Relaxed structures from a DFT study of the reaction HCOOH* → HCO* + OH* on Mo(321) precovered with 5.4 I per nm²

They can include metastable forms and reference structures, such as a clean host or a free molecule. Learned potentials proposed many of the starting structures, and made any amorphous part.

A slab (I6Mo66), relaxed in rev-vdW-DF2 with the first 30 atoms held:
72
Lattice="9.9571 0 0 -1.9914 11.1768 0 0 0 25" pbc="T T F"
Mo 0 0 6
Mo 7.966 1.863 6
Mo 5.974 3.726 6
Mo 3.983 5.588 6
Mo 1.991 7.451 6
Mo 0 9.314 6
Mo 2.987 0.532 6.841
Mo 0.996 2.395 6.841
Mo 8.961 4.258 6.841
Mo 6.97 6.121 6.841
Mo 4.978 7.983 6.841
Mo 2.987 9.846 6.841
Mo 5.974 1.065 7.683
Mo 3.983 2.927 7.683
Mo 1.991 4.79 7.683
Mo 0 6.653 7.683
Mo 7.966 8.516 7.683
Mo 5.974 10.379 7.683
Mo 8.961 1.597 8.525
Mo 6.97 3.46 8.525
Mo 4.978 5.322 8.525
Mo 2.987 7.185 8.525
Mo 0.996 9.048 8.525
Mo -0.996 10.911 8.525
Mo 3.983 0.266 9.366
Mo 1.991 2.129 9.366
Mo 0 3.992 9.366
Mo 7.966 5.854 9.366
Mo 5.974 7.717 9.366
Mo 3.983 9.58 9.366
Mo 6.982 0.789 10.223
Mo 4.99 2.671 10.224
Mo 3.014 4.53 10.223
Mo 1.015 6.388 10.217
Mo -0.964 8.234 10.206
Mo 6.994 10.112 10.216
Mo 7.991 3.171 11.047
Mo 6.016 5.035 11.048
Mo 0.03 1.309 11.051
Mo 4.033 6.901 11.058
Mo 2.045 8.772 11.082
Mo 0.043 10.629 11.061
Mo 4.985 0.011 11.903
Mo 2.982 1.856 11.853
Mo 1.019 3.704 11.89
Mo -0.97 5.57 11.928
Mo 7.019 7.439 11.867
Mo 4.992 9.312 11.911
Mo 2.028 6.062 12.727
Mo 7.979 9.827 12.713
Mo 7.928 0.493 12.778
Mo 5.986 2.357 12.759
Mo 4.038 4.226 12.759
Mo 0.035 7.952 12.758
Mo 0.979 0.999 13.494
Mo 8.971 2.904 13.472
Mo 7.011 4.79 13.495
Mo 5 6.678 13.469
Mo 3.021 8.603 13.473
Mo 0.992 10.444 13.52
Mo 1.977 3.41 14.238
Mo 3.973 1.599 14.272
Mo -0.078 5.302 14.275
Mo 7.926 7.272 14.322
Mo 6.035 8.965 14.269
Mo 4.009 10.921 14.409
I 3.187 5.694 15.483
I 0.228 8.607 15.609
I 0.189 2.01 16.009
I 7.7 5.254 16.274
I 5.125 1.486 16.695
I 5.161 9.542 16.751
